Calculated properties

VASP (PBE) run on antimony in silver at −1.5 GPa and 620 °C (remark: positive pressure is hydrostatic tension) finished: E_bind(sol–vac) = 0.289 eV, impurity–vacancy exchange barrier = 0.476 eV, attempt frequency ν0 = 1.93 THz, log10 solute diff. coeff. (cm2/s) = -9.676
Our DFT code (LDA) run on thallium in copper at 200°C finished: E_bind(sol–vac) = 0.479 eV, impurity–vacancy exchange barrier = 0.316 eV, solute relaxation volume Ω_rel = 11.8 Å^3, log10 solute diff. coeff. (cm2/s) = -20.52